Calculated properties

formula & system & functional & remark & result \\
\hline
hydroxylated α-quartz SiO2(0001) surface with a geminal silanol density of 9.7 OH/nm² & etch step (*O)SiF3 + HF(g) → *OH + SiF4(g) (HF breaking the last Si-O back bond, with a neighbouring group of the surface as the proton's relay; once the site has reacted with 1 HF), A = 1.44 nm² per surface cell & RPBE//r²SCAN+rVV10 & r2SCAN+rVV10 missed its lab check on barriers; a higher saddle may lie on the way & activation energy from the adsorbed state 1.33 eV; transition state energy with respect to the separated reactants 1.06 eV; reverse barrier from the adsorbed products 1.84 eV \\
otherwise clean Si(001)-2×1, calculated in a cell of four dimers & reaction Cl* + H* → HCl(g) (recombinative desorption) at neighbouring atoms of two dimers in one row (Si-Cl and Si-H), lateral cell area of 1.18 nm² & rev-vdW-DF2//r²SCAN+rVV10 & r2SCAN+rVV10 missed its lab check on barriers; no saddle was found & activation energy barrier (E_a) 2.35 eV \\
Si0.5Ge0.5(100) (2×1) reconstruction with one H on each atom of the dimers & etch step (*Ge)2(*GeH)SiH + HF(g) → (*Ge)2SiHF + *GeH2 (HF breaking the Si-Ge dimer bond), initial bond lengths at one Si site: Si–H 1.49 Å, Si–Ge 2.38, 2.39, 2.44 Å, cell area 1.22 nm² & ωB97M-V//r²SCAN+rVV10 & r2SCAN+rVV10 missed its lab check on barriers; one random arrangement of the alloy & activation energy from the adsorbed state 1.61 eV; transition state energy with respect to the separated reactants 1.40 eV; reverse reaction barrier 2.59 eV; overall energy barrier (largest energy rise from any state to any later state) 1.61 eV \\
amorphous Si3N4 with 4.3 NH2 and 4.3 NH per nm² & reaction BuCCH → C6H10* (in which the surface's Si-N bond parts; BuCCH = 1-hexyne), 1.16 nm² cell & rev-vdW-DF2//r²SCAN+rVV10 & r2SCAN+rVV10 missed its lab check on barriers; its edge-sharing tetrahedra may be unusually reactive; one patch of a glass that a learned potential made; the slab has a lower form & activation barrier from the adsorbed state 2.15 eV; E_TS relative to the separated reactants 1.44 eV \\
bare Cu(111) & reaction SiPh(OMe)3 → C9H13O3Si* + H* (by C-H scission; SiPh(OMe)3 = trimethoxy(phenyl)silane), 1.48 nm² cell & RPBE//r²SCAN+rVV10 & r2SCAN+rVV10 missed its lab check on barriers & activation barrier from the adsorbed state 1.10 eV; E_TS relative to the separated reactants 2.84 eV \\
amorphous HfO2 with 6.7 OH per nm², carrying the product of O-H* + RuO4 → O-RuO3(OH)* & reaction RuO3(OH)* + H2 → RuHO2(OH)2*, slab cell with a surface area of 1.19 nm² & r²SCAN+rVV10 & not checked against measurements; its electronic state is in doubt; one patch of a glass that a learned potential made; other bonds change too & activation barrier from the adsorbed state 1.90 eV; E_TS relative to the separated reactants 1.78 eV \\
Ge(100)-(2×1), with one Cl on each dimer atom & etch step (*Ge)2GeCl2 + Cl(g) → (*Ge)GeCl3 + *Ge• (Cl• breaking the Ge-Ge back bond; once the site has reacted with 1 Cl2), 1.28 nm² cell & rev-vdW-DF2//r²SCAN+rVV10 & r2SCAN+rVV10 missed its lab check on barriers; includes the strain of a crowded layer; semilocal DFT tends to lower or remove radicals' barriers; the path was followed in a higher electronic state & activation energy from the adsorbed state 0.09 eV \\
bare Mo(110) & reaction Hthd → thd* + H* (by O-H scission; Hthd = 2,2,6,6-tetramethyl-3,5-heptanedione (enol)), 1.54 nm² cell & RPBE//r²SCAN+rVV10 & r2SCAN+rVV10 missed its lab check on barriers & activation barrier from the adsorbed state 0.58 eV; E_TS relative to the separated reactants 0.67 eV \\